When the (10-11) surface of V2AlC MAX phase (P63/mmc) (ending in half a plane of C over Al) is calculated with DFT (r2SCAN), the surface energy is 2.6 J/m2.

We ran r²SCAN+U on a (011) slab of SrMn3(PO4)3 (Imma) (terminated by half a plane of MnO4, with 2 Mn beneath) and found that its surface energy is 1.0 J/m2.

We ran r²SCAN+rVV10 on a (11-20) slab of ordered Mg0.8Zn0.2Se (R3m) (Mg4ZnSe5-terminated, with Mg4ZnSe5 beneath) and found that its surface energy is 0.6 J/m2.

When the (100) surface of ScCrO4 (I41/amd) (ending in O over ScCrO2) is calculated with DFT (r2SCAN), the surface energy is 0.6 J/m2.